SF4 adsorbed on fluorinated monoclinic HfO2(-111), with 18.3 F per nm² (coverage 0.76 per nm², intact) was studied in ωB97M-V//r2SCAN+rVV10 (remark: not checked against measurements; partly dissociated, with a bond stretched by over 18%; the surface is metastable, as it has a lower form; at best metastable, as a reacted form is lower in r2SCAN+rVV10; a bond of the surface opens), where its E_ads (negative for stable adsorption) equals -1.01 eV.

Within rev-vdW-DF2//r2SCAN+rVV10, HfCl₄ on the 2×1 Ge(100) surface, each dimer half OH- and half H-terminated, with the OH ends all on one side of the row (associative (non-dissociative) adsorption at 0.78 nm⁻²) (remark: not checked against measurements; at best metastable, as a reacted form is lower in r2SCAN+rVV10) is found to have an E_ads (negative for stable adsorption) of -1.42 eV.

Within r2SCAN+rVV10, SiCl4 adsorbed on α-cristobalite SiO2(101) with 4.9 Si-CH3 per nm² (coverage 0.61 per nm², intact) (remark: not checked against measurements) is found to have an E_ads (negative for stable adsorption) of -0.29 eV.

AlMe3 adsorbed on Si(111), with one OH on each top Si atom (associative (non-dissociative) adsorption at 0.87 nm⁻²) was studied in CCSD(T)-corrected RPA+rSE//r2SCAN+rVV10 (remark: not checked against measurements; an idealized termination; counts from the monomer, though the vapour can be largely dimers), where its E_ads (negative for stable adsorption) equals -1.09 eV.